Simulation summary

With HSE06 hybrid DFT, we obtain for Sr on Hf's site in monoclinic HfO2 (P21/c) (net spin 0 μB at charge 0 and 1 μB at charge -1, in a metastable form at charge 0) (remark: one charge is never the lowest (negative U); the host also self-traps holes; from an extrapolated curve; such barriers missed their lab check, and real ones can be far lower) a classical capture barrier from the configuration-coordinate curves (hole capture at charge -1) of 0.33 eV and a Marcus capture barrier (hole capture at charge -1) of 0.42 eV.